DFT results

Task: estimate the rev-vdW-DF2//r²SCAN+rVV10 result for the reaction O-Hf(NMe2)3* + H2O → O-Hf(NMe2)2(OH)* + HNMe2 (co-reactant's ligand exchange; following O-H* + Hf(NMe2)4 → O-Hf(NMe2)3* + HNMe2; the grafted Hf is bonded to two O and one OH of the surface) on hydroxylated monoclinic HfO2(001) with 7.6×10¹⁴ cm⁻² bridging OH groups (1.06 nm² supercell) (remark: r2SCAN+rVV10 missed its lab check on barriers).
Answer: barrier height with respect to an intermediate 0.24 eV, energy of the transition state above the separated reactants -0.82 eV, backward barrier from an intermediate 0.43 eV and maximum uphill energy along the full pathway through desorption, from any state to any later one 0.91 eV

Task: estimate the rev-vdW-DF2 result for HCO on CO-precovered Rh(111) (6.0 CO/nm²) (supercell area of 1.01 nm²).
Answer: adsorbate net charge from Bader charge analysis -0.24 e, change in work function due to adsorption -0.11 eV and highest-frequency harmonic mode of the adsorbate 2917 1/cm